Simulation summary

## Pd3Cu3Ga2 (Pmmm)
BEEF-vdW results
energy of formation: -0.36 eV/atom

## orthorhombic Ge2Si7C (Imm2)
DFT (PBEsol) results
energy of formation: 0.21 eV/atom

## 1T-VTe2 (P-3m1), +1.5% biaxial strain in the (0001) plane
LDA+SOC results
net moment: 0.18 μB/atom

## tetragonal Zr2WSi2 (P4/mbm), +1.6% biaxial strain in the (001) plane
rev-vdW-DF2 results
volume: 17.3 Å³/atom